Compound & Space group & System & Functional & Remark & Result \\
\hline
2H-WS2 & P63/mmc & Cd on W's site & r2SCAN+rVV10 & - & net atomic charge of Cd from Bader analysis, defect charge state -1 0.91 e \\
α-quartz SiO2 & P3221 & Cd on Si's site & DFT (r2SCAN) & this charge state isn't settled & net atomic charge of Cd from Bader analysis, defect charge state +3 1.40 e; net atomic charge of Cd from Bader analysis, defect charge state +2 1.35 e; net atomic charge of Cd from Bader analysis, defect charge state 0 1.45 e \\